| Formula | Case | Theory | Remark | Thermochemical reaction threshold ΔE(0 K) [eV] |
|---|---|---|---|---|
| Cl⁻ production by DEA to gas-phase CoCl2(NH2) with CoCl(NH2) as the neutral fragment | - | ωB97M-V//ωB97X-D3(BJ) | not checked against measurements | -1.46 |
| the gas-phase dissociative ionization e⁻ + SnMe3(SiH3) → SnMe2(SiH3) + CH3⁺ + 2 e⁻ | - | ωB97M-V//ωB97X-D3(BJ) | not checked against measurements | 12.64 |
| the gas-phase dissociative electron attachment e⁻ + HfCl3(OPh) → HfCl3 + OPh⁻ | - | ωB97M-V//ωB97X-D3(BJ) | not checked against measurements | 2.39 |
| gas-phase ion-pair formation e⁻ + Si(OH)(OEt)2 → Si(OEt)2⁺ + OH⁻ + e⁻ | - | PBE0-D3(BJ)//ωB97X-D3(BJ) | not checked against measurements | 9.97 |
| the gas-phase dissociative ionization e⁻ + MoOCl(OtBu) → MoO(OtBu) + Cl⁺ + 2 e⁻ | - | ωB97M-V//ωB97X-D3(BJ) | not checked against measurements | 17.36 |
| dissociative electron ionisation of an isolated Se(CF3)Cl molecule giving neutral Se(CF3), Cl⁺ and 2 outgoing electrons | - | r²SCAN-D4//ωB97X-D3(BJ) | not checked against measurements | 15.66 |
| the gas-phase dissociative electron attachment e⁻ + SnF4(PH3) → SnF3(PH3) + F⁻ | - | ωB97M-V//ωB97X-D3(BJ) | not checked against measurements | 1.34 |
| gas-phase dissociative electron attachment e⁻ + Sn(acac)2 → Sn(acac)⁻ + acac | acac: acetylacetonato | r²SCAN-D4//ωB97X-D3(BJ) | not checked against measurements; a ground state's spin is unsure | 2.92 |